Simulation summary

transition-state theory on optB88-vdW//r2SCAN+rVV10 run on amorphous Si2N2O with 1.7 NH2, 3.4 OH and 3.4 NH per nm², reaction O-H* + BCl3 → O-BCl2* + HCl, 1.18 nm² cell, gas at 10 Pa (remark: r2SCAN+rVV10 missed its lab check on sticking probabilities; a lower path may exist; a proton moves first, over the path's highest saddle; its edge-sharing tetrahedra may be unusually reactive; one patch of a glass that a learned potential made; the slab has a lower form) finished: log10 of the reaction probability per collision (250 °C) = 0.0
transition-state theory on r2SCAN+rVV10 run on OH-terminated amorphous Al2O3 (7.2 OH nm⁻²), reaction [C6H6N]* + Mo(NtBu)2(NMe2)2 → NMe2* + [C6H6N]Mo(NtBu)2(NMe2) (Mo(NtBu)2(NMe2)2 = bis(tert-butylimido)bis(dimethylamido)molybdenum) at a full inhibitor layer of aniline (bound by aniline + OH* → C6H6N* + H2O; 4.5 per nm²), 1.11 nm² supercell, gas pressure 10 Pa (remark: not checked against measurements; a higher saddle may lie on the way; a surface atom is drawn up, over an unknown barrier; an inhibitor lifts off the surface, over an unknown barrier; from a constrained structure, not a true saddle; includes a rearrangement of the surface; one patch of a glass that a learned potential made; the slab has a lower form; the top may be a constrained point on the way into the layer; with estimated vibrations) finished: log10 of the reaction probability per collision (250 °C) = -36.7
transition-state theory on HSE06-D3(BJ)//r2SCAN+rVV10 run on a-MoO3 surface (4.1 OH nm⁻²) representing the native oxide of molybdenum, reaction [C4H9O3P]H* + HfCl4 → [C4H9O3P]HfCl3* + HCl at a full inhibitor layer of butylphosphonic acid (bound by BuPO3H2 + OH* → PC4H10O3* + H2O; 3.4 per nm²), 1.46 nm² supercell, gas pressure 10 Pa (remark: not checked against measurements; from a constrained structure, not a true saddle; one patch of a glass that a learned potential made; with estimated vibrations) finished: log10 of the reaction probability per collision (250 °C) = 0.0
transition-state theory with Eckart tunneling on ωB97M-V//ωB97X-D3(BJ) (ωB97X-V for some structures) run on the gas-phase silylation MoOCl4 + SiH2Cl2 → MoO(SiHCl2)Cl3 + HCl (remark: not checked against measurements) finished: log10 of the reaction probability per collision (100 °C, high-pressure limit) = -23.4, log10 of the reaction probability per collision (200 °C, high-pressure limit) = -19.6, log10 of the reaction probability per collision (300 °C, high-pressure limit) = -17.0, log10 of the reaction probability per collision (400 °C, high-pressure limit) = -15.2
transition-state theory on ωB97M-V//r2SCAN+rVV10 run on amorphous SiO2 with 4.1 OH per nm², reaction [C2F3O2]* + Hf(NMe2)4 → NMe2* + [C2F3O2]Hf(NMe2)3 (Hf(NMe2)4 = tetrakis(dimethylamido)hafnium) at a full inhibitor layer of CF3COOH (bound by CF3COOH + OH* → C2O2F3* + H2O; 3.4 per nm²), 1.45 nm² cell, gas at 10 Pa (remark: not checked against measurements; a higher saddle may lie on the way; from a constrained structure, not a true saddle; one patch of a glass that a learned potential made; the slab has a lower form; with estimated vibrations) finished: log10 of the reaction probability per collision (250 °C) = -3.3
transition-state theory with Eckart tunneling on ωB97M-V//ωB97X-D3(BJ) run on gas-phase reaction RuCp2 + SiH(OSiH3)3 → RuHCp + Si(OSiH3)3(cyclo[CHCHCHCHCH]), second reactant: a molecular model of a hydride; surface modeled: silica (remark: not checked against measurements; in ωB97M-V at 300 °C it's limited by the products' separation, so only an upper bound) finished: log10 of the reaction probability per collision (100 °C, high-pressure limit) = -43.6, log10 of the reaction probability per collision (200 °C, high-pressure limit) = -33.9, log10 of the reaction probability per collision (300 °C, high-pressure limit) = -27.6, log10 of the reaction probability per collision (400 °C, high-pressure limit) = -23.2
transition-state theory with Eckart tunneling on ωB97M-V//ωB97X-D3(BJ) run on homogeneous gas-phase protolytic reaction between MoO2Br2 and HCl producing MoO2BrCl and HBr (remark: this method missed its lab check on rates) finished: log10 of the reaction probability per collision (100 °C, high-pressure limit) = -12.6, log10 of the reaction probability per collision (200 °C, high-pressure limit) = -10.8, log10 of the reaction probability per collision (300 °C, high-pressure limit) = -9.6, log10 of the reaction probability per collision (400 °C, high-pressure limit) = -8.7
transition-state theory with Eckart tunneling on ωB97M-V//ωB97X-D3(BJ) run on gas-phase Si2H6 oxidative addition at (acac)Rh(COD) forming (acac)Rh(SiH3)2(COD), acac: acetylacetonate, cod: 1,5-cyclooctadiene (remark: this method missed its lab check on rates; may be far slower at low pressure) finished: log10 of the reaction probability per collision (100 °C, high-pressure limit) = -12.3, log10 of the reaction probability per collision (200 °C, high-pressure limit) = -11.0, log10 of the reaction probability per collision (300 °C, high-pressure limit) = -10.1, log10 of the reaction probability per collision (400 °C, high-pressure limit) = -9.4
transition-state theory with Eckart tunneling on ωB97M-V//ωB97X-D3(BJ) run on gas-phase silylation reaction AlF3 + Si2H6 → Al(SiH3)F2 + SiH3F (remark: not checked against measurements) finished: log10 of the reaction probability per collision (100 °C, high-pressure limit) = -14.9, log10 of the reaction probability per collision (200 °C, high-pressure limit) = -12.7, log10 of the reaction probability per collision (300 °C, high-pressure limit) = -11.3, log10 of the reaction probability per collision (400 °C, high-pressure limit) = -10.2
transition-state theory with Eckart tunneling on ωB97M-V//ωB97X-D3(BJ) run on addition channel of the gas-phase WO2Cl2 + H2 reaction leading to W(OH)2Cl2 (remark: not checked against measurements; needs a change of spin, so may be far slower; may be far slower at low pressure; a path in another spin may be far faster; strong spin-orbit coupling is left out) finished: log10 of the reaction probability per collision (100 °C, singlet path, high-pressure limit) = -36.4, log10 of the reaction probability per collision (200 °C, singlet path, high-pressure limit) = -30.6, log10 of the reaction probability per collision (300 °C, singlet path, high-pressure limit) = -26.2, log10 of the reaction probability per collision (400 °C, singlet path, high-pressure limit) = -23.0
transition-state theory with Eckart tunneling on ωB97M-V//ωB97X-D3(BJ) run on vapor-phase oxidative addition (OA) step RhCl(PF3) + NH3 → RhH(NH2)Cl(PF3) (remark: this method missed its lab check on rates; needs a change of spin, so may be far slower; may be far slower at low pressure) finished: log10 of the reaction probability per collision (100 °C, singlet path, high-pressure limit) = -7.5, log10 of the reaction probability per collision (200 °C, singlet path, high-pressure limit) = -7.0, log10 of the reaction probability per collision (300 °C, singlet path, high-pressure limit) = -6.5, log10 of the reaction probability per collision (400 °C, singlet path, high-pressure limit) = -6.2
transition-state theory on optB88-vdW//r2SCAN+rVV10 run on clean W(110) surface, reaction Mo(MeCp)(CO)2(NO) → O* + C8H7MoNO2* (Mo(MeCp)(CO)2(NO) = dicarbonyl(methylcyclopentadienyl)(nitrosyl)molybdenum) at a full inhibitor layer of bis(dimethylamino)dimethylsilane (bound by SiMe2(NMe2)2 → SiC4H12N* + C2H6N*; 1.3 per nm²), 1.48 nm² supercell, gas pressure 10 Pa (remark: not checked against measurements; an unconfirmed saddle; the inhibitors move aside, over an unknown barrier; with estimated vibrations) finished: log10 of the reaction probability per collision (250 °C) = -3.1
transition-state theory with Eckart tunneling on ωB97M-V//ωB97X-D3(BJ) run on the gas-phase protolysis Zn(CH3)2 + HCl → Zn(CH3)Cl + CH4 (remark: this method missed its lab check on rates) finished: log10 of the reaction probability per collision (100 °C, high-pressure limit) = -7.9, log10 of the reaction probability per collision (200 °C, high-pressure limit) = -6.9, log10 of the reaction probability per collision (300 °C, high-pressure limit) = -6.3, log10 of the reaction probability per collision (400 °C, high-pressure limit) = -5.8
transition-state theory on r2SCAN+rVV10 run on clean (100) surface of TiN, reaction [C4H7O]* + Ru(PhEt)(Et-chd) → [C4H7O]Ru(PhEt)* + Et-chd (Ru(PhEt)(Et-chd) = (1-ethyl-1,4-cyclohexadiene)(ethylbenzene)ruthenium) at a full inhibitor layer of butanal (bound by butanal → C4H7O* + ½ H2; 5.6 per nm²), 1.78 nm² supercell, gas pressure 10 Pa (remark: not checked against measurements; from a constrained structure, not a true saddle; with estimated vibrations) finished: log10 of the reaction probability per collision (250 °C) = -49.0
transition-state theory on rev-vdW-DF2//r2SCAN+rVV10 run on clean Ru(0001) surface, reaction Mo(C6H6)2 → C12H11Mo* + H* (by C-H scission), 1.01 nm² supercell, gas pressure 10 Pa (remark: this method missed its lab check on sticking probabilities; a structure isn't fully relaxed; crowded by its periodic images) finished: log10 of the reaction probability per collision (250 °C) = 0.0
transition-state theory with Eckart tunneling on ωB97M-V//ωB97X-D3(BJ) run on addition channel of the gas-phase WO2Cl2 + SiH4 reaction leading to WH(O)(SiH3O)Cl2 (remark: not checked against measurements; may be far slower at low pressure) finished: log10 of the reaction probability per collision (100 °C, high-pressure limit) = -13.6, log10 of the reaction probability per collision (200 °C, high-pressure limit) = -11.6, log10 of the reaction probability per collision (300 °C, high-pressure limit) = -10.3, log10 of the reaction probability per collision (400 °C, high-pressure limit) = -9.3
transition-state theory on optB88-vdW//r2SCAN+rVV10 run on clean Mo(110) surface, reaction MoCl5 → MoCl4* + Cl* at a full inhibitor layer of benzenethiol (bound by PhSH → C6H5* + S* + ½ H2; 2.0 per nm²), 1.54 nm² supercell, gas pressure 10 Pa (remark: not checked against measurements; an upper limit; the inhibitors move aside, over an unknown barrier; with estimated vibrations) finished: log10 of the reaction probability per collision (400 °C) = 0.0
transition-state theory with Eckart tunneling on ωB97M-V//ωB97X-D3(BJ) run on gas-phase reaction MoO2Br2 + B(OH)(OSiH3)2 → MoO(OB(OSiH3)2)(OH)Br2, second reactant: a molecular model of boron's hydroxyl; surface modeled: silica (remark: not checked against measurements; part of the path wasn't followed, so the barrier may be higher) finished: log10 of the reaction probability per collision (100 °C, high-pressure limit) = -18.2, log10 of the reaction probability per collision (200 °C, high-pressure limit) = -15.8, log10 of the reaction probability per collision (300 °C, high-pressure limit) = -14.3, log10 of the reaction probability per collision (400 °C, high-pressure limit) = -13.2
transition-state theory with Eckart tunneling on ωB97M-V//ωB97X-D3(BJ) run on In(CH3)3 + SiH(CH3)3 → InH(CH3)2 + Si(CH3)4 (gas-phase ligand exchange) (remark: not checked against measurements) finished: log10 of the reaction probability per collision (100 °C, high-pressure limit) = -25.1, log10 of the reaction probability per collision (200 °C, high-pressure limit) = -21.1, log10 of the reaction probability per collision (300 °C, high-pressure limit) = -18.5, log10 of the reaction probability per collision (400 °C, high-pressure limit) = -16.7
transition-state theory on ωB97M-V//r2SCAN+rVV10 run on amorphous WO3 with 4.1 OH/nm² (model of the native oxide on W), reaction O-H* + Hf(OiPr)4 → O-Hf(OiPr)3* + iPrOH (Hf(OiPr)4 = tetraisopropoxohafnium), 1.46 nm² supercell, gas pressure 10 Pa (remark: r2SCAN+rVV10 missed its lab check on sticking probabilities; an upper limit; no saddle was found; one patch of a glass that a learned potential made) finished: log10 of the reaction probability per collision (250 °C) = 0.0
transition-state theory with Eckart tunneling on ωB97M-V//ωB97X-D3(BJ) run on the gas-phase reaction Hf(N(CH3)2)3Cp + C6H5OH → Hf(OC6H5)(N(CH3)2)3 + CpH, second reactant: a molecular model of a phenolic hydroxyl; surface modeled: an oxidised carbon mask, or a resist (remark: not checked against measurements) finished: log10 of the reaction probability per collision (100 °C, high-pressure limit) = -13.5, log10 of the reaction probability per collision (200 °C, high-pressure limit) = -12.2, log10 of the reaction probability per collision (300 °C, high-pressure limit) = -11.3, log10 of the reaction probability per collision (400 °C, high-pressure limit) = -10.7
transition-state theory with Eckart tunneling on ωB97M-V//ωB97X-D3(BJ) run on the gas-phase protolysis NbF5 + HCl → NbClF4 + HF (remark: this method missed its lab check on rates) finished: log10 of the reaction probability per collision (100 °C, high-pressure limit) = -7.9, log10 of the reaction probability per collision (200 °C, high-pressure limit) = -7.0, log10 of the reaction probability per collision (300 °C, high-pressure limit) = -6.4, log10 of the reaction probability per collision (400 °C, high-pressure limit) = -6.0
transition-state theory with Eckart tunneling on ωB97M-V//ωB97X-D3(BJ) run on MoO2F2 + SiH2Cl2 → MoH(O)2F + SiHCl2F (gas-phase ligand exchange) (remark: not checked against measurements) finished: log10 of the reaction probability per collision (100 °C, high-pressure limit) = -15.1, log10 of the reaction probability per collision (200 °C, high-pressure limit) = -13.1, log10 of the reaction probability per collision (300 °C, high-pressure limit) = -11.8, log10 of the reaction probability per collision (400 °C, high-pressure limit) = -10.9
transition-state theory with Eckart tunneling on ωB97M-V//ωB97X-D3(BJ) run on the gas-phase ligand exchange SiH3N(CH3)2 + BCl3 → SiH2ClN(CH3)2 + BHCl2 (remark: not checked against measurements) finished: log10 of the reaction probability per collision (100 °C, high-pressure limit) = -11.9, log10 of the reaction probability per collision (200 °C, high-pressure limit) = -10.6, log10 of the reaction probability per collision (300 °C, high-pressure limit) = -9.8, log10 of the reaction probability per collision (400 °C, high-pressure limit) = -9.2
transition-state theory with Eckart tunneling on ωB97M-V//ωB97X-D3(BJ) run on homogeneous gas-phase protolytic reaction between AlF3 and HI producing AlF2I and HF (remark: this method missed its lab check on rates; overstated, as the saddle lies below the reactants) finished: log10 of the reaction probability per collision (100 °C, high-pressure limit) = -4.6, log10 of the reaction probability per collision (200 °C, high-pressure limit) = -3.7, log10 of the reaction probability per collision (300 °C, high-pressure limit) = -3.3, log10 of the reaction probability per collision (400 °C, high-pressure limit) = -3.2
transition-state theory with Eckart tunneling on ωB97M-V//ωB97X-D3(BJ) run on the gas-phase abstraction Rh(cod)Cp + CH3 → Rh(cyclo[CH2CH2CHCHCH2CHCHCH])Cp + CH4, cod: 1,5-cyclooctadiene (remark: not checked against measurements) finished: log10 of the reaction probability per collision (100 °C, high-pressure limit) = -8.4, log10 of the reaction probability per collision (200 °C, high-pressure limit) = -7.6, log10 of the reaction probability per collision (300 °C, high-pressure limit) = -7.0, log10 of the reaction probability per collision (400 °C, high-pressure limit) = -6.6
transition-state theory with Eckart tunneling on ωB97M-V//ωB97X-D3(BJ) run on the gas-phase protolysis Ru(C2H5)Cp(CO)2 + HI → RuCpI(CO)2 + C2H6 (remark: this method missed its lab check on rates) finished: log10 of the reaction probability per collision (100 °C, high-pressure limit) = -12.7, log10 of the reaction probability per collision (200 °C, high-pressure limit) = -11.0, log10 of the reaction probability per collision (300 °C, high-pressure limit) = -9.9, log10 of the reaction probability per collision (400 °C, high-pressure limit) = -9.1
transition-state theory on rev-vdW-DF2//r2SCAN+rVV10 run on hydroxylated monoclinic ZrO2(-111), with 4.5 bridging OH per nm², reaction Ru(tmm)(CO)3 → Ru(tmm)(CO)2* + CO (Ru(tmm)(CO)3 = tricarbonyl(trimethylenemethane)ruthenium) at a full inhibitor layer of acetic acid (bound by AcOH + OH* → C2H3O2* + H2O; 4.5 per nm²), less one molecule per cell,, 1.33 nm² cell, gas at 10 Pa (remark: not checked against measurements; no saddle was found; the products lie above the transition state; with estimated vibrations) finished: log10 of the reaction probability per collision (250 °C) = -17.3
transition-state theory with Eckart tunneling on ωB97M-V//ωB97X-D3(BJ) run on MoO2I2 + SiH2Cl2 → MoH(O)2I + SiHCl2I (gas-phase ligand exchange) (remark: not checked against measurements) finished: log10 of the reaction probability per collision (100 °C, high-pressure limit) = -21.0, log10 of the reaction probability per collision (200 °C, high-pressure limit) = -17.9, log10 of the reaction probability per collision (300 °C, high-pressure limit) = -15.8, log10 of the reaction probability per collision (400 °C, high-pressure limit) = -14.4
transition-state theory on rev-vdW-DF2//r2SCAN+rVV10 run on AlN(0001) slab in which three of every four top aluminum atoms carry NH2 and the fourth carries NH3, reaction Ru(cymene)(chd) → Ru(cymene)* + chd (Ru(cymene)(chd) = (1,3-cyclohexadiene)(p-cymene)ruthenium), 1.00 nm² supercell, gas pressure 10 Pa (remark: this method missed its lab check on sticking probabilities; a lower path may exist; an upper limit; from a constrained structure, not a true saddle; the polar slab has an unscreened field; with estimated vibrations) finished: log10 of the reaction probability per collision (250 °C) = -25.8
transition-state theory with Eckart tunneling on ωB97M-V//ωB97X-D3(BJ) run on TiI4 + BCl3 → TiClI3 + BCl2I (gas-phase ligand exchange) (remark: not checked against measurements) finished: log10 of the reaction probability per collision (100 °C, high-pressure limit) = -12.4, log10 of the reaction probability per collision (200 °C, high-pressure limit) = -10.8, log10 of the reaction probability per collision (300 °C, high-pressure limit) = -9.7, log10 of the reaction probability per collision (400 °C, high-pressure limit) = -8.9
transition-state theory on optB88-vdW//r2SCAN+rVV10 run on beta-Si3N4 (0001) with 6.0 OH and 6.0 NH groups per nm², reaction O-H* + Hf(NEtMe)4 → O-Hf(NEtMe)3* + HNEtMe (Hf(NEtMe)4 = tetrakis(ethylmethylamido)hafnium), 1.50 nm² supercell, gas pressure 10 Pa (remark: r2SCAN+rVV10 missed its lab check on sticking probabilities; an upper limit; no saddle was found; the slab has a lower form) finished: log10 of the reaction probability per collision (250 °C) = 0.0